Simulation summary

Task: estimate the r2SCAN meta-GGA result for tetragonal Th₂N₂Te in #139.
Answer: electric field gradient (EFG) Vzz at thorium nuclei 34.8 ×10²¹ V/m², ηQ(Th) 0.00, absolute value of eQV_zz/h at the thorium nucleus 2619 MHz, position of the highest-frequency peak in the thorium NQR spectrum 786 MHz, electric field gradient (EFG) Vzz at nitrogen nuclei 0.70 ×10²¹ V/m² and ηQ(N) 0.00

Task: estimate the r2SCAN meta-GGA result for RhZn3 in Pmmn.
Answer: electric field gradient (EFG) Vzz at rhodium nuclei -1.23 ×10²¹ V/m² and ηQ(Rh) 0.98

Q: What does r2SCAN meta-GGA give for La3RhGa3Sn2 in P-62m?
A: The electric field gradient (EFG) Vzz at gallium nuclei is -8.11 ×10²¹ V/m², the ηQ(Ga) is 0.17, the absolute value of eQV_zz/h at the gallium nucleus is 33.5 MHz, the position of the highest-frequency peak in the gallium NQR spectrum is 16.9 MHz, the electric field gradient (EFG) Vzz at tin nuclei is -21.7 ×10²¹ V/m² and the ηQ(Sn) is 0.00.

Task: estimate the r2SCAN+rVV10 result for hexagonal Ba₂RhCu in #194.
Answer: electric field gradient (EFG) Vzz at copper nuclei 5.48 ×10²¹ V/m², ηQ(Cu) 0.00, absolute value of eQV_zz/h at the copper nucleus 29.1 MHz and position of the highest-frequency peak in the copper NQR spectrum 14.6 MHz

Task: estimate the r2SCAN meta-GGA result for MgTi2Ni3 in P4/mmm.
Answer: electric field gradient (EFG) Vzz at magnesium nuclei -1.14 ×10²¹ V/m², ηQ(Mg) 0.00, absolute value of eQV_zz/h at the magnesium nucleus 5.50 MHz, position of the highest-frequency peak in the magnesium NQR spectrum 1.65 MHz, electric field gradient (EFG) Vzz at titanium nuclei 0.89 ×10²¹ V/m² and ηQ(Ti) 0.00

Task: estimate the r2SCAN meta-GGA result for orthorhombic La₂Al₃ in #43.
Answer: electric field gradient (EFG) Vzz at lanthanum nuclei 4.88 ×10²¹ V/m², ηQ(La) 0.65, absolute value of eQV_zz/h at the lanthanum nucleus 24.3 MHz and position of the highest-frequency peak in the lanthanum NQR spectrum 4.98 MHz

Task: estimate the r2SCAN meta-GGA result for orthorhombic BaCm₂O₄ in #62.
Answer: electric field gradient (EFG) Vzz at barium nuclei -6.55 ×10²¹ V/m², ηQ(Ba) 0.39, absolute value of eQV_zz/h at the barium nucleus 37.4 MHz and position of the highest-frequency peak in the barium NQR spectrum 19.2 MHz

Q: What does r2SCAN meta-GGA give for tetragonal La₉Ru₄In₅ in #139?
A: The electric field gradient (EFG) Vzz at ruthenium nuclei is 21.0 ×10²¹ V/m², the ηQ(Ru) is 0.09, the absolute value of eQV_zz/h at the ruthenium nucleus is 234 MHz and the position of the highest-frequency peak in the ruthenium NQR spectrum is 70.1 MHz.